Computed values

Formula	System	Functional	Remark	Relative electronic energy of TS1 (Si–F bond forming, separated reactants = 0) [kJ/mol]
Si–Ge bond cleavage in SiF$_{3}$-Ge(SiH$_{3}$)$_{3}$ (a cluster model of SiGe) by HF$_{2}$⁻ in aqueous solution	3 added explicit waters, c(etchant) = 1 mol/L, along the associative path	ωB97M-V/SMD//B3LYP-D4	this method missed its lab check; the vibrations don't confirm a saddle	-41.8
Si-Si bond cleavage in SiF$_{3}$-SiH$_{2}$PH$_{2}$ by HF$_{2}$⁻ in aqueous solution (P-doped Si cluster model)	3 added explicit waters, c(etchant) = 1 mol/L, along the associative path	ωB97M-V/SMD//B3LYP-D4	this method missed its lab check; no saddle was found, so a constrained structure stands in for it	-28.2